DFT-HSE06 gives Rb2Be2O3 (P21/c) a computed band gap of 4.91 eV. DFT-r2SCAN gives sodium lutetium fluoride (NaLuF4) (#141) a bulk modulus of 83 GPa. DFT-r2SCAN gives sodium disulfide (Na2S2) (#58) a density of 1.93 g/cm³, an energy above competing phases of 40 meV/atom and a cohesive energy of 2.98 eV/atom. When Na2S2 (α, Na2O2 type, P-62m) is measured, the density is 2.01 g/cm³. PBEsol, at 300 K with vibrations gives Sn2CoZr6 (#189) a volume at 300 K with vibrations by PBEsol of 20.90 Å³ per atom. DFT-r2SCAN gives KLaBi2O6 (R3) an electronic permittivity of 7.31, a lowest optical vibration at Γ of 109 cm⁻¹, a highest vibration at Γ, with the longitudinal shift of 542 cm⁻¹ and a mean frequency of the polar vibrations of 173 cm⁻¹. scattering in proportion to the density of states in r²SCAN with spin-orbit coupling predicts that SnSrH6 (#166) (temperature: 600, doping: 21) has a Seebeck coefficient with 10²¹ holes per cm³ at 600 K, with scattering in proportion to the density of states of 116 μV/K. r²SCAN+rVV10 predicts that Sc2CI2 (#166) has a density of 5.10 g/cm³, an energy above competing phases of 167 meV/atom and a cohesive energy of 4.77 eV/atom. linear response in r²SCAN gives TiZrN2 (#166) an electron-phonon coupling λ of 0.82. r²SCAN, of the electrons alone predicts that Li2Sn2Te3 (R-3m) has a refractive index of 3.910 and a birefringence of 0.783. r²SCAN+rVV10 gives silicon diselenide (SiSe2) (#14) a hole mass in the heaviest direction of 3.06 mₑ, a holes' distance to the next band at their edge of 0.12 eV, an electrons' least distance to the next band, among the states near their edge of 0.15 eV and a holes' least distance to the next band, among the states near their edge of 0.00 eV. DFT-r2SCAN gives Li2Cu3Al (R-3m) a volume of 14.1 Å³/atom. Boltzmann equation in PET-MAD, on a structure that the potential relaxed and DFT didn't gives AuK3Ge4 (#59) (temperature: 300) a share of the lattice thermal conductivity that is tunnelling between modes at 300 K by the Boltzmann equation in a learned potential of 13 %, a share of the heat-carrying phonons' scattering that is by four-phonon collisions at 300 K by the Boltzmann equation in a learned potential of 17 % and a free path beyond which half of the heat is carried at 300 K by the Boltzmann equation in a learned potential of 13.9 nm. r²SCAN+rVV10 predicts that ScHgCsSe3 (#11) has a formation energy of -1.31 eV/atom. Boltzmann equation in PET-MAD, on a structure that the potential relaxed and DFT didn't predicts that LuPb2SbO6 (#15) (temperature: 300) has a mean lattice thermal conductivity at 300 K by the Boltzmann equation in a learned potential of 1.28 W/(m K), a mean lattice thermal conductivity with one isotope of each element at 300 K by the Boltzmann equation in a learned potential of 1.28 W/(m K), a mean width of the phonons, as a share of their frequency, at 300 K by the Boltzmann equation in a learned potential of 5.7 %, a share of the lattice thermal conductivity that is tunnelling between modes at 300 K by the Boltzmann equation in a learned potential of 38 %, a share of the heat-carrying phonons' scattering that is by four-phonon collisions at 300 K by the Boltzmann equation in a learned potential of 16 % and a free path beyond which half of the heat is carried at 300 K by the Boltzmann equation in a learned potential of 1.9 nm. DFT-r2SCAN gives SnMoTi (#63) a density of 8.28 g/cm³, a cohesive energy of 4.66 eV/atom and a states at Fermi level of 0.432 per eV per atom. r²SCAN+rVV10, averaged at 300 K predicts that Sn2Cs2O3 (#221) has a mean hole mass of 0.65 mₑ. DFT-HSE06 gives Pa2CaN4 (#227) a computed least direct gap of 3.58 eV and a computed band gap with spin-orbit coupling of 3.19 eV. DFT-r2SCAN gives Th4Si3Te2 (#166) a net magnetic moment of 0.00 μB/atom. DFT-r2SCAN gives MgLiF3 (#161) a formation energy of -3.56 eV/atom. DFT-PBEsol gives SrRhPdH3 (I4mm) a volume of 11.2 Å³/atom. DFT-PBEsol predicts that silver(I,III) oxide (AgO) (#131) (wavelength: 633, thickness: 200) has a least plasma energy over polarisations of 3.02 eV, a ratio of the second-greatest to the greatest of the three principal plasma energies of 0.74, a width of the clear window above the lowest plasmon of 0.35 eV, a reflectance at 633 nm of 15 %, a plasmonic quality −ε1/ε2 at 633 nm of 0.00 and a lightness L* of 57. DFT-r2SCAN gives ilmenite CdSnO3 (R-3) a density of 7.13 g/cm³, an energy above competing phases of 1 meV/atom and a cohesive energy of 4.21 eV/atom. In experiments on CdSnO3 (perovskite type, Pnma), the density is 7.615 g/cm³ (X-ray cell volume). r²SCAN+rVV10 gives indium selenide bromide (InSeBr) (#160) a volume of 28.4 Å³/atom. PET-MAD gives ZnNa2GeSe4 (#121) a rise of pressure for each kelvin at fixed volume and 300 K by a learned potential of 3.00 MPa/K.